{"compound": "La3NiBi", "space_group": "Pnma", "method": "r2SCAN", "bulk modulus [GPa]": 45}
{"compound": "V3C2", "space_group": "Cmcm", "method": "PBEsol", "bulk modulus [GPa]": 297}
{"compound": "PrNiGe3", "space_group": "I4mm", "method": "LDA", "bulk modulus [GPa]": 111}
{"compound": "Ca5Ir2ICl", "space_group": "I4/mcm", "method": "PBEsol", "bulk modulus [GPa]": 40}
{"compound": "trippkeite (copper(II) metaarsenite)", "method": "r2SCAN", "bulk modulus [GPa]": 35}
{"compound": "Ca3Zn3Te2O12", "space_group": "Ia-3d", "method": "r2SCAN", "bulk modulus [GPa]": 120}
{"compound": "Fe4Co3", "space_group": "R-3m", "method": "r2SCAN", "bulk modulus [GPa]": 198}
{"compound": "orthorhombic indium(II) sulfide", "space_group": "Pnnm", "method": "PBEsol", "bulk modulus [GPa]": 33}
{"compound": "FrLi2Al6Sb3Te6", "space_group": "P-4m2", "method": "r2SCAN", "bulk modulus [GPa]": 35}
{"compound": "Y3Pt4Ge6", "space_group": "P2_1/m", "method": "r2SCAN", "bulk modulus [GPa]": 130}
{"compound": "CsTaMoSe2S2", "space_group": "Pmm2", "method": "r2SCAN+rVV10", "bulk modulus [GPa]": 51}
{"compound": "Pd3Se6S2", "space_group": "R-3", "method": "r2SCAN+rVV10", "bulk modulus [GPa]": 68}